DFT results

SiO₂ (amorphous, OH coverage 4.1 nm⁻²), reaction O-H* + O-PO(OMe)2* → (O)2PO(OMe)* + MeOH (later ligand exchange; following O-H* + PO(OMe)3 → O-PO(OMe)2* + MeOH; the grafted P is bonded to one O of the surface), 1.45 nm² supercell by transition-state theory on RPBE//r2SCAN+rVV10 (remark: r2SCAN+rVV10 missed its lab check on barriers; one patch of a glass that a learned potential made) => log10 of the first-order rate constant for barrier crossing in 1/s at 100 °C -20.3, log10 of the first-order rate constant for barrier crossing in 1/s at 200 °C -13.6, log10 of the first-order rate constant for barrier crossing in 1/s at 300 °C -9.3, log10 of the first-order rate constant for barrier crossing in 1/s at 400 °C -6.3